PET-OMat-S (machine-learned potential) predicts that Bi2InTe4 in R-3m (R-3m order with 20% unlike pairs) (remark: doubtful: it includes the strain energy of another functional's geometry) has a total energy with respect to the R-3m configuration with 40% unlike-atom pairs of 29.31 meV/atom.